Simulation summary

At the B3LYP-D4/C-PCM with 12 explicit outer waters level, the [Ga(C3H4N2)2(H2O)4]3+ cation in aqueous media (octahedral, singlet, ligand bound by 2 ring N, protonated at ring N ×2; ligand, in any protonation state: pyrazole) shows an average Ga–N bond distance to the ligand ring of 2.038 Å, a mean bond length ⟨Ga–O_w⟩ of 2.008 Å, a count of donated hydrogen bonds to outer-sphere water of 8 and a number of hydrogen bonds donated to the solute by outer-shell water molecules of 1.
According to B3LYP-D4/C-PCM with 12 explicit outer waters, the [Ga(C2H3N3)(H2O)5]3+ cation in aqueous media (octahedral, singlet, ligand bound by 1 ring N, protonated at ring N; ligand, in any protonation state: 1,2,4-triazole) has an average Ga–N bond distance to the ligand ring of 2.033 Å, a mean bond length ⟨Ga–O_w⟩ of 2.009 Å, a count of donated hydrogen bonds to outer-sphere water of 11 and a number of hydrogen bonds donated to the solute by outer-shell water molecules of 1.